DFT results

When an O atom (neighbours Ga at 1.90 Å (which has 5 O), Zn at 2.00 Å (4 O), In at 2.22 Å (5 O), In at 2.30 Å (5 O)) in a-InGaZnO (In:Ga:Zn = 5:1:3) (quenched, defect-free, sample ID 3, 1 eV broadening applied, energy calibrant: measured ZnO peak) is calculated with r2SCAN with half a core hole (remark: such values missed their lab check; a learned potential made the glass), the onset of the O K-edge absorption (where the cross-section reaches 0.25 Mb) is 532.40 eV, the centroid of the O K-edge absorption (over 528 to 548 eV) is 538.45 eV, the peak energy of the O K-edge absorption (1st of 2 peaks) is 534.4 eV and the peak energy of the O K-edge absorption (2nd of 2 peaks) is 538.3 eV.